Compound, Case, Method, Remark, Result
a parallel bilayer of WS2 in AbA BcB stacking, "under a vertical pressure of 2 GPa, sites lettered from the bottom, anions in capitals", optB86b-vdW, not checked against measurements, electrostatic potential jump from the vacuum below to the vacuum above -86.6 mV; interlayer shear frequency ω_S in the rigid-layer model 22.8 1/cm; rigid-layer breathing mode frequency 39.2 1/cm; VB1–VB2 splitting at K 99 meV; average electrostatic potential at the top-layer atoms relative to the bottom-layer atoms -85.1 mV
α-In₂Se₃ vdW bilayer stacked AcBbA BcCaB with fourfold coordination in the two inner cation planes, "bottom-up stacking notation, uppercase anions", rev-vdW-DF2, "not checked against measurements; a layer's own planes slip at some shifts, so it may keep its form only by symmetry", electrostatic potential jump from the vacuum below to the vacuum above -10.5 mV; interlayer shear frequency ω_S in the rigid-layer model 11.9 1/cm; rigid-layer breathing mode frequency 20.8 1/cm; average electrostatic potential at the top-layer atoms relative to the bottom-layer atoms -11.0 mV
4-layer stack of H-MoTe2 in AbA BcB CbC BcB stacking, "bottom-up stacking notation, uppercase anions", HSE06-D3(BJ) on r2SCAN+rVV10 geometries, not checked against measurements, electrostatic potential jump from the vacuum below to the vacuum above -52.3 mV; vertical 2D polarization (up is positive) -0.463 pC/m
a 3-layer stack of InSe in AbbA BccB CaaC stacking, "sites lettered from the bottom, anions in capitals", HSE06-D3(BJ) on r2SCAN+rVV10 geometries, not checked against measurements, electrostatic potential jump from the vacuum below to the vacuum above 1.4 mV; vertical 2D polarization (up is positive) 0.012 pC/m